DFT results

r2SCAN meta-GGA run on B1 MgO, Zr_Mg center, net charge +2 e (remark: such values missed their lab check) finished: initial-state O 1s core-level binding-energy shift relative to the perfect crystal, averaged over 6 atoms 2.1 Å from the defect center = 1.83 eV
r2SCAN-D4//PBE0-D3(BJ) run on gas-phase reaction AlCl3(NMe3) → AlCl3 + NMe3 (remark: this method missed its lab check) finished: reaction enthalpy for bond cleavage at 298 K = 179.4 kJ mol⁻¹
HSE06 hybrid DFT run on an O vacancy near the interface of amorphous Al2O3 on amorphous InGa3Zn2O8, 6.7 Å into the amorphous InGa3Zn2O8 from interface 2, total charge 0, reaction: the O vacancy + H2 → 2 H on its cations (remark: one path at one site in one model; not checked against measurements) finished: activation barrier in the forward direction = 1.22 eV, reverse energy barrier = 0.88 eV, ΔE_rxn = 0.34 eV
ωB97M-V//ωB97X-D3(BJ) run on polar dissociation of an isolated ReOF3 molecule to ReF3⁺ and O⁻ by electron impact (remark: not checked against measurements) finished: thermochemical onset at 0 K = 13.54 eV